substitutional S atom in the top layer of Cu(100), sulfur relaxes away from the ideal site | rev-vdW-DF2 | z(S) − z(top atoms of clean surface): 1.35 Å | deviation of the sulfur atom from the regular lattice position: 2.34 Å | shortest S–Cu distance: 2.21 Å | net Bader charge of S: -0.57 e | largest shift in a host atom's position: 0.15 Å